O-site Cl dopant in amorphous InGaZnO (In/Ga/Zn = 1/1/2), at an O site originally bonded to Ga at 1.90 Å, Zn at 2.08 Å, In at 2.09 Å, Zn at 2.25 Å | r²SCAN (remark: a learned potential made the glass; not checked against measurements; one site in one model; a lower form exists; includes a lasting rearrangement of the glass) | Fermi level, counted upwards from the conduction band minimum, at which the ion takes two electrons and parts into a neutral O vacancy and a distant ion (charge +1) 0.26 eV